{"formula": "Au2SiP2", "sg": "Cmcm", "xc": "DFT-r2SCAN", "DOS near E_F (about ±0.2 eV) [states/eV per atom]": 0.310}